Computed values

GGA-PBEsol run on AgCu3 (Pmmm, no. 47) finished: electronic DOS in a window of about ±0.2 eV centered on the Fermi energy = 0.306 states/eV per atom, Drude plasma energy ħω_p averaged over directions = 8.451 eV, product of resistivity and electron mean free path, averaged over directions = 7.619 10⁻¹⁶ Ω m²
GGA-PBEsol run on cobalt monosilicide (Pnma, no. 62), (001) plane strained biaxially by +2.4%, remaining dimensions unchanged finished: electronic DOS in a window of about ±0.2 eV centered on the Fermi energy = 0.701 states/eV per atom, energy relative to the unstrained structure = 18.70 meV atom⁻¹, average in-plane stress (σxx + σyy)/2 (tensile > 0) = 10.33 GPa
GGA-PBEsol run on beta-MoGe2 (I4/mmm), -0.8% uniaxial strain along [001] finished: electronic DOS in a window of about ±0.2 eV centered on the Fermi energy = 0.212 states/eV per atom, mean magnitude of the group velocity on the Fermi surface = 4.038 10⁵ m/s, energy relative to the unstrained structure = 0.979 meV atom⁻¹, uniaxial stress (tension positive) = -2.719 GPa
rVV10 run on tin monoselenide (I4/mmm, no. 139), under an applied pressure of 2 GPa finished: electronic DOS in a window of about ±0.2 eV centered on the Fermi energy = 0.143 states/eV per atom
HSE run on As2BrO4Sm (P4/mmm, no. 123) finished: electronic DOS in a window of about ±0.2 eV centered on the Fermi energy = 0.236 states/eV per atom, spin polarisation near the Fermi level = 100 %, maximum local spin moment = 4.957 μB
HSE run on SnTi2 (I4/mmm, no. 139), shear strain of +3.6% between the [001] and [100] directions finished: electronic DOS in a window of about ±0.2 eV centered on the Fermi energy = 0.753 states/eV per atom, mean magnitude of the group velocity on the Fermi surface = 2.263 10⁵ m/s, energy relative to the unstrained structure = 6.605 meV atom⁻¹, shear stress σs = 3.308 GPa
GGA-PBEsol run on cobalt diboride (P63/mmc, no. 194), using the RuB2 cell parameters finished: electronic DOS in a window of about ±0.2 eV centered on the Fermi energy = 0.684 states/eV per atom
r2SCAN+SOC run on Cu2InSn3 (P-6m2, no. 187), using the Ag3Cu2In cell parameters finished: electronic DOS in a window of about ±0.2 eV centered on the Fermi energy = 0.353 states/eV per atom